Calculated properties

amorphous HfO2 with 6.7 OH per 100 Å² of surface, reaction O-H* + HfCl4 → O-HfCl3* + HCl at a full inhibitor layer of aniline (bound by aniline + OH* → C6H6N* + H2O; 4.2 per nm²), 1.19 nm² slab cell, gas phase at 10 Pa by transition-state theory on optB88-vdW//r²SCAN+rVV10 (remark: not checked against measurements; one patch of a glass that a learned potential made; with estimated vibrations) -> Arrhenius activation energy of the reaction from the adsorbed state (250 °C) 1.23 eV, log10 of the rate constant of the reaction from the adsorbed state in s⁻¹ (250 °C) 1.3, log10 of the reverse rate constant in s⁻¹ (250 °C) -1.3, Arrhenius activation energy of desorption of the gaseous product (250 °C) 0.22 eV, log10 of the rate constant of desorption of the gaseous product in s⁻¹ (250 °C) 12.1, log10 of the reaction probability per collision (250 °C) -11.3
clean Cu(111), reaction hexyne → C6H9* + H* (by C-H scission; hexyne = 3-hexyne), 0.88 nm² slab cell, gas phase at 10 Pa by transition-state theory on rev-vdW-DF2//r²SCAN+rVV10 (remark: this method missed its lab check on sticking probabilities) -> Arrhenius activation energy of the reaction from the adsorbed state (250 °C) 1.06 eV, log10 of the rate constant of the reaction from the adsorbed state in s⁻¹ (250 °C) 3.4, log10 of the reverse rate constant in s⁻¹ (250 °C) 7.8, log10 of the reaction probability per collision (250 °C) -2.0
non-crystalline Si3N4 with 4.3 surface NH2 and 4.3 surface NH per square nanometer, reaction N-H* + Hf(OiPr)4 → N-Hf(OiPr)3* + iPrOH (Hf(OiPr)4 = tetraisopropoxohafnium), 2.33 nm² slab cell, gas phase at 10 Pa by transition-state theory on ωB97M-V//r²SCAN+rVV10 (remark: r2SCAN+rVV10 missed its lab check on sticking probabilities; its edge-sharing tetrahedra may be unusually reactive; one patch of a glass that a learned potential made; the slab has a lower form) -> Arrhenius activation energy of the reaction from the adsorbed state (250 °C) 0.97 eV, log10 of the rate constant of the reaction from the adsorbed state in s⁻¹ (250 °C) 4.0, log10 of the reverse rate constant in s⁻¹ (250 °C) 11.7, log10 of the reaction probability per collision (250 °C) 0.0
methyl-terminated amorphous SiO2 with residual OH (2.8 Si-CH3 and 1.4 OH per nm²), a model of SiOCH, reaction O-[C3H9Si]* + AlCl3 → O-AlCl2* + [C3H9Si]Cl at a full inhibitor layer of (dimethylamino)trimethylsilane (bound by SiMe3(NMe2) + H* → SiC3H9* + C2H7N; 0.7 per nm²), 1.45 nm² slab cell, gas phase at 10 Pa by transition-state theory on r²SCAN+rVV10 (remark: not checked against measurements; one patch of a glass that a learned potential made; the slab may have a lower form; with estimated vibrations) -> Arrhenius activation energy of the reaction from the adsorbed state (250 °C) 1.37 eV, log10 of the prefactor of the reaction from the adsorbed state in s⁻¹ (250 °C) 13.1, log10 of the rate constant of the reaction from the adsorbed state in s⁻¹ (250 °C) -0.1, log10 of the reverse rate constant in s⁻¹ (250 °C) 1.4, Arrhenius activation energy of desorption of the gaseous product (250 °C) 1.02 eV, log10 of the prefactor of desorption of the gaseous product in s⁻¹ (250 °C) 19.3
amorphous Al2O3 with 7.2 OH per nm², reaction W(CO)6 → W(CO)5* + CO at a full inhibitor layer of (dimethylamino)trimethylsilane (bound by SiMe3(NMe2) + H* → SiC3H9* + C2H7N; 2.7 per nm²), less one molecule per cell,, 1.11 nm² cell, gas at 10 Pa by transition-state theory on ωB97M-V//r²SCAN+rVV10 (remark: not checked against measurements; one patch of a glass that a learned potential made; the slab has a lower form; with estimated vibrations) -> Arrhenius activation energy of the reaction from the adsorbed state (250 °C) 1.46 eV, log10 of the rate constant of the reaction from the adsorbed state in s⁻¹ (250 °C) -2.9, log10 of the reverse rate constant in s⁻¹ (250 °C) 1.4, log10 of the rate constant of desorption of the gaseous product in s⁻¹ (250 °C) 13.0, log10 of the reaction probability per collision (250 °C) -13.2
clean W(110), reaction [C2H3O2]* + HfCp2Cl2 → Cl* + [C2H3O2]Hf(C5H5)2Cl* (HfCp2Cl2 = dichlorobis(cyclopentadienyl)hafnium) at a full inhibitor layer of acetic acid (bound by AcOH → C2H3O2* + ½ H2; 7.4 per nm²), 1.48 nm² slab cell, gas phase at 10 Pa by transition-state theory on optB88-vdW//r²SCAN+rVV10 (remark: not checked against measurements; from a constrained structure, not a true saddle; with estimated vibrations) -> Arrhenius activation energy of the reaction from the adsorbed state (250 °C) 5.43 eV, log10 of the rate constant of the reaction from the adsorbed state in s⁻¹ (250 °C) -40.3, log10 of the reaction probability per collision (250 °C) -52.7
amorphous TiO2 with 4.1 OH per nm², reaction O-H* + MoCl5 → O-MoCl4* + HCl at a full inhibitor layer of bis(dimethylamino)dimethylsilane (bound by SiMe2(NMe2)2 + H* → SiC4H12N* + C2H7N; 2.0 per nm²), less one molecule per cell,, 1.46 nm² cell, gas at 10 Pa by transition-state theory on HSE06-D3(BJ)//r²SCAN+rVV10 (remark: not checked against measurements; one patch of a glass that a learned potential made; with estimated vibrations) -> Arrhenius activation energy of the reaction from the adsorbed state (400 °C) 1.05 eV, log10 of the rate constant of the reaction from the adsorbed state in s⁻¹ (400 °C) 5.4, log10 of the reverse rate constant in s⁻¹ (400 °C) 6.6, log10 of the reaction probability per collision (400 °C) -0.4
bare Mo(110), reaction Ru(dmpd)2 → C14H21Ru* + H* (by C-H scission; Ru(dmpd)2 = bis(2,4-dimethylpentadienyl)ruthenium), 1.12 nm² cell, gas at 10 Pa by transition-state theory on r²SCAN+rVV10 (remark: this method missed its lab check on sticking probabilities; the adsorbed molecule has a nearly broken bond) -> Arrhenius activation energy of the reaction from the adsorbed state (250 °C) 0.20 eV, log10 of the prefactor of the reaction from the adsorbed state in s⁻¹ (250 °C) 13.3, log10 of the rate constant of the reaction from the adsorbed state in s⁻¹ (250 °C) 11.3
NH/TiN(111) (1 ML, adsorbed at the next-layer N sites), reaction N-H* + MoCl5 → N-MoCl4* + HCl, 0.93 nm² slab cell, gas phase at 10 Pa by transition-state theory on r²SCAN+rVV10 (remark: this method missed its lab check on sticking probabilities; a lower path may exist; crowded by its periodic images; the adsorbed molecule is an ion) -> Arrhenius activation energy of the reaction from the adsorbed state (250 °C) 1.35 eV, log10 of the prefactor of the reaction from the adsorbed state in s⁻¹ (250 °C) 11.8, log10 of the rate constant of the reaction from the adsorbed state in s⁻¹ (250 °C) -1.2
clean Ru(0001), reaction Ti(NMe2)4 → C8H23N4Ti* + H* (by C-H scission; Ti(NMe2)4 = tetrakis(dimethylamido)titanium) at a full inhibitor layer of acetic acid (bound by AcOH → C2H3O2* + ½ H2; 7.6 per nm²), less one molecule per cell,, 1.57 nm² slab cell, gas phase at 10 Pa by transition-state theory on optB88-vdW//r²SCAN+rVV10 (remark: not checked against measurements; with estimated vibrations) -> Arrhenius activation energy of the reaction from the adsorbed state (250 °C) 1.19 eV, log10 of the rate constant of the reaction from the adsorbed state in s⁻¹ (250 °C) -3.3, log10 of the reaction probability per collision (250 °C) -16.0
bare (001) face of TiSi2 in the C54 structure (Strukturbericht notation), reaction [C2H5O]* + MoO2Cl2 → Cl* + [C2H5O]MoO2Cl at a full inhibitor layer of ethanol (bound by EtOH → C2H5O* + H*; 5.1 per nm²), 1.57 nm² slab cell, gas phase at 10 Pa by transition-state theory on optB88-vdW//r²SCAN+rVV10 (remark: not checked against measurements; from a constrained structure, not a true saddle; the slab has a lower form; the top may be a constrained point on the way into the layer; with estimated vibrations) -> Arrhenius activation energy of the reaction from the adsorbed state (400 °C) 0.62 eV, log10 of the rate constant of the reaction from the adsorbed state in s⁻¹ (400 °C) 7.1, log10 of the reaction probability per collision (400 °C) -5.3
Ge(100)-(2×1):H with one H per dimer atom, reaction Ge-H* + SnCl4 → Ge-Cl* + SnHCl3, 1.28 nm² slab cell, gas phase at 10 Pa by transition-state theory on rev-vdW-DF2//r²SCAN+rVV10 (remark: this method missed its lab check on sticking probabilities) -> Arrhenius activation energy of the reaction from the adsorbed state (250 °C) 0.68 eV, log10 of the rate constant of the reaction from the adsorbed state in s⁻¹ (250 °C) 5.8, log10 of the reverse rate constant in s⁻¹ (250 °C) 5.2, log10 of the reaction probability per collision (250 °C) -7.7
amorphous Ta2O5 with 4.7 OH per 100 Å² of surface, reaction O-H* + Ru(acac)2(CO)2 → O-Ru(acac)(CO)2* + Hacac (Ru(acac)2(CO)2 = bis(acetylacetonato)dicarbonylruthenium), 1.27 nm² slab cell, gas phase at 10 Pa by transition-state theory on r²SCAN+rVV10 (remark: this method missed its lab check on sticking probabilities; crowded by its periodic images; one patch of a glass that a learned potential made; the saddle may be that of another motion; the slab has a lower form) -> Arrhenius activation energy of the reaction from the adsorbed state (250 °C) 1.40 eV, log10 of the prefactor of the reaction from the adsorbed state in s⁻¹ (250 °C) 13.5, log10 of the rate constant of the reaction from the adsorbed state in s⁻¹ (250 °C) 0.0, log10 of the reverse rate constant in s⁻¹ (250 °C) 10.4, log10 of the reaction probability per collision (250 °C) -5.6
OH-covered Cu2O(100) (5.6 bridging OH per nm²), a model for native Cu oxide, reaction Ru(tmm)(CO)3 → Ru(tmm)(CO)2* + CO (Ru(tmm)(CO)3 = tricarbonyl(trimethylenemethane)ruthenium) at a full inhibitor layer of (dimethylamino)trimethylsilane (bound by SiMe3(NMe2) + H* → SiC3H9* + C2H7N; 2.8 per nm²), less one molecule per cell,, 1.43 nm² slab cell, gas phase at 10 Pa by transition-state theory on optB88-vdW//r²SCAN+rVV10 (remark: not checked against measurements; with estimated vibrations) -> Arrhenius activation energy of the reaction from the adsorbed state (250 °C) 1.96 eV, log10 of the rate constant of the reaction from the adsorbed state in s⁻¹ (250 °C) -7.0, log10 of the reverse rate constant in s⁻¹ (250 °C) 9.2, log10 of the reaction probability per collision (250 °C) -17.0
clean Co(0001), reaction [C6H5N]H* + HfCl4 → [C6H5N]HfCl3* + HCl at a full inhibitor layer of aniline (bound by aniline → C6H6N* + ½ H2; 2.0 per nm²), 1.47 nm² slab cell, gas phase at 10 Pa by transition-state theory on optB88-vdW//r²SCAN+rVV10 (remark: not checked against measurements; from a constrained structure, not a true saddle; the true top may be higher; with estimated vibrations) -> Arrhenius activation energy of the reaction from the adsorbed state (250 °C) 1.23 eV, log10 of the rate constant of the reaction from the adsorbed state in s⁻¹ (250 °C) 1.2, log10 of the reaction probability per collision (250 °C) 0.0
Si(100)-(2×1):H with one H per dimer atom, reaction Si-H* + TiI4 → Si-I* + TiHI3, 1.18 nm² slab cell, gas phase at 10 Pa by transition-state theory on HSE06-D3(BJ)//r²SCAN+rVV10 (remark: r2SCAN+rVV10 missed its lab check on sticking probabilities) -> Arrhenius activation energy of the reaction from the adsorbed state (250 °C) 0.83 eV, log10 of the rate constant of the reaction from the adsorbed state in s⁻¹ (250 °C) 4.2, log10 of the reverse rate constant in s⁻¹ (250 °C) 7.8, log10 of the reaction probability per collision (250 °C) -6.5
bare CoSi2(111), ending in a Si-Co-Si trilayer, reaction MoO2Cl2 → MoO2Cl* + Cl*, 1.10 nm² cell, gas at 10 Pa by transition-state theory on optB88-vdW//r²SCAN+rVV10 (remark: r2SCAN+rVV10 missed its lab check on sticking probabilities; a higher saddle may lie on the way; other bonds change too; the adsorbed molecule has a nearly broken bond) -> Arrhenius activation energy of the reaction from the adsorbed state (250 °C) 0.25 eV, log10 of the rate constant of the reaction from the adsorbed state in s⁻¹ (250 °C) 10.2, log10 of the forward rate per site in s⁻¹, ignoring the reverse reaction (250 °C) 4.2
amorphous MoO3 slab with a surface OH density of 4.1 per nm², modeling the native oxide on molybdenum, reaction O-H* + Hf(MeCp)2Me(OMe) → O-Hf(MeCp)2Me* + MeOH (Hf(MeCp)2Me(OMe) = methoxo(methyl)bis(methylcyclopentadienyl)hafnium), 1.46 nm² slab cell, gas phase at 10 Pa by transition-state theory on HSE06-D3(BJ)//r²SCAN+rVV10 (remark: r2SCAN+rVV10 missed its lab check on sticking probabilities; a lower, reacted state exists; an electron probably moves on adsorption; an upper limit; from a constrained structure, not a true saddle; one patch of a glass that a learned potential made; with estimated vibrations) -> Arrhenius activation energy of the reaction from the adsorbed state (250 °C) 0.09 eV, log10 of the rate constant of the reaction from the adsorbed state in s⁻¹ (250 °C) 10.2